* H interstitial near the amorphous La$_2$O$_3$/amorphous SiO$_2$ interface, 3.0 Å into the amorphous La2O3 from interface 2, bonded to 1 La + 1 O at charge +1, bonded to 3 La at charge -1: HSE (remark: one site in one model; one charge is only metastable; the H stays a proton, with its electrons on the stack's own atoms; not converged with the cell's size; its depth differs with its charge; this method missed its lab check) E(+1/0) − E$_V$, with E$_V$ of amorphous La$_2$O$_3$ 4.80 eV, E$_c$ − E(+1/0), amorphous La$_2$O$_3$ -0.08 eV, E(+1/0) − E$_V$, with E$_V$ of amorphous SiO$_2$ 6.91 eV, E$_c$ − E(+1/0), amorphous SiO$_2$ 0.56 eV
* an O vacancy near the interface of amorphous La2O3 on amorphous HfO2, 1.2 Å into the amorphous HfO2 from interface 2, at a site bonded to 3 Hf + 1 La: HSE (remark: one site in one model; the glass itself may hold the carrier; a lower structure may be missing; this method missed its lab check) E(+2/0) − E$_V$, with E$_V$ of amorphous La$_2$O$_3$ 3.98 eV, E$_c$ − E(+2/0), amorphous La$_2$O$_3$ 0.74 eV, E(+2/0) − E$_V$, with E$_V$ of amorphous HfO$_2$ 4.73 eV, E$_c$ − E(+2/0), amorphous HfO$_2$ 0.83 eV